IrPdGe₂ (#31) by DFT (r2SCAN) → volume 15.8 Å³/atom
Zr₂VSe₆ (#148) by DFT-LDA → volume 21.7 Å³/atom
Au₈Ag₃ (#12) by PET-OMat-S (machine-learned potential) → volume 17.9 Å³/atom
CsRb₃Cd₂Pb₂ (#6) by PET-OMat-S (machine-learned potential) → volume 46.6 Å³/atom